DFT results

1. ZnTaO3 (P-1, triclinic): r²SCAN+rVV10 mean atomic volume 13.6 Å3/atom
2. Mg3Se2S (Cc, monoclinic): HSE06 mean atomic volume 25.1 Å3/atom